Calculated properties

- MgCd7O8 (P3m1, trigonal), Mg vacancy defect: r²SCAN with HSE06 band edges (remark: further charges may be stable) number of unpaired electrons (q = +3) 1, number of unpaired electrons (q = +2) 0.00, number of unpaired electrons (q = 0) 0.00, number of unpaired electrons (q = -1) 1, number of unpaired electrons (q = -2) 0.00
- CuZn2AlSe4 (I-42m, tetragonal), Se vacancy defect: r²SCAN with HSE06 band edges number of unpaired electrons (q = +2) 0.00, number of unpaired electrons (q = 0) 0.00, number of unpaired electrons (q = -1) 1, number of unpaired electrons (q = -2) 0.00
- Sr3Al2P4 (C2/c, monoclinic), Al self-interstitial: r²SCAN with HSE06 band edges number of unpaired electrons (q = +3) 0.00, number of unpaired electrons (q = +2) 1, number of unpaired electrons (q = +1) 0.00, number of unpaired electrons (q = 0) 1, number of unpaired electrons (q = -1) 0.00
- Sr2P6O17 (P21, monoclinic), Sr vacancy defect, crystallographic site 2a located at 0.19, 0, 0.38: r²SCAN with HSE06 band edges number of unpaired electrons (q = 0) 0.00, number of unpaired electrons (q = -1) 1, number of unpaired electrons (q = -2) 0.00
- fibrous red P (P-1), interstitial Li: r²SCAN+rVV10 with HSE06 band edges number of unpaired electrons (q = +1) 0.00, number of unpaired electrons (q = 0) 1
- BaGe2P2 (P42mc), Ge vacancy, site 4e at 0.17 0.5 0.62: r²SCAN with HSE06 band edges number of unpaired electrons (q = +2) 0.00, number of unpaired electrons (q = +1) 1, number of unpaired electrons (q = 0) 0.00
- Ga2Si2O7 (P21/c, monoclinic), Ga antisite on the Si site: r²SCAN with HSE06 band edges (remark: further charges may be stable) number of unpaired electrons (q = +2) 1, number of unpaired electrons (q = 0) 1, number of unpaired electrons (q = -1) 0.00
- osmium sesquisilicide (Os2Si3) (Pbcn, orthorhombic), substitutional N on the Si site, Wyckoff 8d, x = 0.13, y = 0.4, z = 0.4: r²SCAN with HSE06 band edges (remark: further charges may be stable) number of unpaired electrons (q = +1) 0.00, number of unpaired electrons (q = 0) 1, number of unpaired electrons (q = -1) 0.00, number of unpaired electrons (q = -3) 0.00